| Formula | Space group | System | Functional | Remark | Result |
|---|---|---|---|---|---|
| polar orthorhombic (Pca21) Hf0.5Zr0.5O2 with Ga on 6.25% of the cation sites, Sc on 6.25% of the cation sites and compensating vacancies on 3.12% of the O sites | - | stress-free, one quasi-random Hf14Zr14Ga2Sc2O62 cell, single domain, axis 1 the long one and 3 along the polarization as counted from fluorite | GGA-PBEsol | not checked against measurements; a more distorted form of the stress-free polar phase is lower | stiffness coefficient C44 66 GPa; stiffness coefficient C55 59 GPa; stiffness coefficient C66 91 GPa |
| one added water molecule (whole or as two hydroxyls) in amorphous In-Zn oxide (In:Zn = 2:1) | - | charge 0, as two hydroxyls, with O bonded to Zn at 2.05 Å, In at 2.16 Å, In at 2.22 Å, and O bonded to Zn at 1.93 Å, In at 2.12 Å | r²SCAN | a learned potential made the glass | highest defect-mode frequency in the harmonic, fixed-host approximation 3305 cm⁻¹; mean Bader charge on those oxygen atoms -1.28 e |
| ZnTe | #216 | γ-line for a rigid shift of 1/2[1-10] on the (111) plane, in the shuffle set, with 2×10²⁰ free electrons per cm³ | r²SCAN | not checked against measurements | γ_usf, relaxed parallel as well as perpendicular to the slip plane 632 mJ/m²; position of the unstable stacking fault as a fraction of the slip vector (normal and lateral relaxation) 0.5 |
| gas-phase reaction MoO2(NH2)2 → MoO2(NH2) + NH2 | - | - | PBE0-D3(BJ) | - | length of the Mo-N bond to the dissociating ligand before dissociation 1.934 Å; total bond order to the leaving ligand (Wiberg-Mayer analysis) 0.95; relaxed force constant of the bond that breaks 383 N/m; Q_Bader(L), L = leaving ligand, reactant geometry -0.44 e; electronic dissociation energy to unrelaxed fragments 399 kJ mol⁻¹ |
| zincblende InP | #216 | indium vacancy, net spin 1 μB at charge 0 and 2 μB at charge -1, in a metastable form at charge 0 | HISS | the same atoms are lower as another defect; may be a broken-symmetry spin state; the spin is unsure; such values missed their lab check | emission FWHM at 0 K for hole capture in charge state -1 0.14 eV |
| H-terminated Si(111) (one H per surface Si atom) | - | etch step (*Si)3Si• + SF6(g) → (*Si)3SiF + SF5(g) (the dangling bond taking F from SF6), 1.15 nm² cell | HSE06-D3(BJ)//r2SCAN+rVV10 | its k-points omit Γ, so the gap may be too wide | slab LUMO energy vs. vacuum after reaction, with any gas-phase product removed -3.66 eV |
| dissociative electron attachment to gas-phase Ge(OH)2 forming OH⁻ and Ge(OH) | - | - | PBE0-D3(BJ)//ωB97X-D3(BJ) | not checked against measurements | 0 K thermochemical threshold energy 2.83 eV |
| adsorbed SiH4 on Ni–Si-terminated NiSi(010) (lattice constants ordered b < a < c) | - | - | detailed balance with unit sticking on r2SCAN+rVV10//rev-vdW-DF2 | the same calculation in rev-vdW-DF2 missed its lab check on binding energies; some starts fell apart, so it may be short-lived | log₁₀ of the desorption rate coefficient in s⁻¹ at 200 °C 5.8; log₁₀ of the desorption rate coefficient in s⁻¹ at 300 °C 7.6; log₁₀ of the desorption rate coefficient in s⁻¹ at 400 °C 8.8 |